First-principles data

crystal; space group; case; theory; result
Ge2 Li4 N6 Sr3; C2/m, no. 12; (111) surface; DFT (r2SCAN); surface energy 0.9 J/m²
Co4 Ga3 Ge1; Im3̄m, no. 229; (211) surface; DFT (r2SCAN); surface energy 1.6 J/m²
ZrCoSi; Pnma; -; PBEsol+DMFT at 600 K with a fixed double counting; magnetic ions' share of the states at the poorer edge of the gap by DMFT, taken as 0 if there is no gap or a wide band sets it 0.00 %
Cr3Si-type V₃Ge; -; (100) surface; DFT (r2SCAN); work function 3.8 eV
galena (PbS); Fm-3m; (311) surface; DFT (r2SCAN); surface energy 0.3 J/m²
Co1 Sc5; C2/m, no. 12; -; DFT (r2SCAN); bulk modulus 61 GPa
Li5 S8 Ti3; R3̄m, no. 166; -; DFT (r2SCAN); "density 2.79 g/cm³; energy above competing phases 13 meV/atom; cohesive energy 4.41 eV/atom; states at Fermi level 0.18 per eV per atom"
Mn3 Si1 W2; P6₃/mmc, no. 194; -; DFT (r2SCAN); formation energy -0.1 eV per atom